First-principles data

formula & space group & system & theory & remark & result \\
\hline
Ca2 Ge7 O16 & P$\bar{4}$b2, #117 & hole carriers & HSE06+SOC & The holes are so heavy that they may hop rather than move in bands, which the calculation assumes & (PF/τ)_max (300 K) 7.1 ×10¹⁰ W/(m K² s) \\
Bi4 S7 Sn1 & P$\bar{3}$m1, #164 & hole carriers & r2SCAN+SOC & The undoped crystal's own electrons and holes change the coefficient by 10 μV/K or more up to 10¹⁸ per cm³ at 300 K, up to 10²⁰ at 600 K and up to 10²⁰ at 900 K, and the second set's often at heavier doping and lower temperature too. Those values, of which some even have their sign reversed, hang on the gap, and on giving electrons and holes the same relaxation time. r2SCAN usually makes a gap too narrow. HSE06 gives these bands a gap of 0.50 eV & (PF/τ)_max (300 K) 21 ×10¹⁰ W/(m K² s); (PF/τ)_max (600 K) 23 ×10¹⁰ W/(m K² s); (PF/τ)_max (900 K) 18 ×10¹⁰ W/(m K² s) \\